When HCOO adsorbed on Ir(211) precovered with 9.1 CO per nm² (1.09 nm² cell) is calculated with r2SCAN+rVV10//rev-vdW-DF2 (remark: the same calculation in rev-vdW-DF2 missed its lab check on clean surfaces), the ΔEf (vs. H2O(g), CH4(g), H2(g)) is 1.27 eV and the change in adsorption energy relative to the clean surface (positive = weaker binding) is 0.81 eV.

When Cu(P(CH3)3)Cp adsorbed on Al-terminated θ-CuAl2(001) precovered with 15.9 Al per nm² (1.83 nm² cell) is calculated with RPBE//rev-vdW-DF2 (remark: the same calculation in rev-vdW-DF2 missed its lab check on clean surfaces), the formation energy (against Cu(P(CH3)3)Cp(g)) is -0.56 eV and the change in adsorption energy relative to the clean surface (positive = weaker binding) is -0.09 eV.

We ran HISS on the As_Ga substitutional defect near the Al2O3/In0.5Ga0.5As(001) interface (cation-terminated In0.5Ga0.5As face) (0.6 Å into the In0.5Ga0.5As from interface 1, the upper cation-terminated (001) face of In0.5Ga0.5As against Al2O3, at a site bonded to 2 As + 2 O, Fermi level at the VBM of In0.5Ga0.5As, against grey As and α-Ga) (remark: one site in one model; a hybrid's energy for a metal is a doubtful reference; not checked against measurements) and found that its formation energy of the defect with charge q = +2 is 0.87 eV, its formation energy of the defect with charge q = -1 is 3.84 eV and its formation energy of the defect with charge q = -2 is 5.76 eV.

We ran rev-vdW-DF2 on COOH* on Ru(10-15) at an EtCp precoverage of 1.8 nm⁻² (1.69 nm² cell) (remark: this method missed its lab check on clean surfaces) and found that its ΔEf (vs. H2O(g), CH4(g), H2(g)) is 0.67 eV.

We ran r2SCAN+rVV10//rev-vdW-DF2 on CH3CHI* on Cl-precovered Mo(110), 8.9 Cl nm⁻² (1.12 nm² cell) (remark: the same calculation in rev-vdW-DF2 missed its lab check on clean surfaces; the layer rearranges into a higher form than its reference, and a lower one may exist) and found that its ΔEf (vs. CH4(g), HI(g), H2(g)) is 2.61 eV.

When substitutional N at the Si site near the interface between SiO2 and the polar faces of 4H-SiC (0.6 Å into the 4H-SiC from interface 2, the C face, (000-1), of 4H-SiC against SiO2, at a site bonded to 4 C, Fermi level at the VBM of 4H-SiC, against N2 molecules and Si) is calculated with HISS (remark: one site in one model; includes a wider rearrangement of the stack; not checked against measurements), the formation energy of the defect with charge q = +3 is 2.43 eV, the formation energy of the defect with charge q = +1 is 0.67 eV, the formation energy of the defect with charge q = 0 is 2.70 eV, the formation energy of the defect with charge q = -1 is 5.77 eV, the formation energy of the defect with charge q = -2 is 10.42 eV and the formation energy of the defect with charge q = -3 is 14.93 eV.

When Sb on Si's site near the interface of SiO2 on Si(001) (model 3) (1.2 Å into the amorphous SiO2 from interface 2, at a site bonded to 4 O, Fermi level at the VBM of Si, against rhombohedral Sb and Si) is calculated with r2SCAN meta-GGA (remark: one site in one model; includes a wider rearrangement of the stack; not checked against measurements), the formation energy of the defect with charge q = -1 is 5.71 eV.

When adsorbed atomic O on Al-terminated NiAl(100) is calculated with r2SCAN+rVV10//rev-vdW-DF2 (remark: the same calculation in rev-vdW-DF2 missed its lab check), the E_form using H2O gas and H2 gas as references is -1.84 eV.

When Hf_Zn defect near the interface between amorphous HfO2 and the amorphous InGaZn4O7 beneath it (7.0 Å into the amorphous InGaZn4O7 from interface 1, at a site bonded to 4 O, Fermi level at the VBM of amorphous InGaZn4O7, against hcp Hf and hcp Zn) is calculated with HSE06 hybrid DFT (remark: one site in one model; a hybrid's energy for a metal is a doubtful reference; not checked against measurements), the formation energy of the defect with charge q = +2 is -10.05 eV.

When the CHC adsorbate on Rh(100) is calculated with rev-vdW-DF2 (remark: this method missed its lab check), the E_form using CH4 gas and H2 gas as references is 1.78 eV.

We ran optB88-vdW//rev-vdW-DF2 on H adsorbed on the Ni/Si-terminated (111) surface of NiSi with 5.2 preadsorbed I atoms per nm² (1.16 nm² cell) (remark: the same calculation in rev-vdW-DF2 missed its lab check on clean surfaces) and found that its E_f [reference species: H2(g)] is -0.11 eV and its change in adsorption energy relative to the clean surface (positive = weaker binding) is 0.50 eV.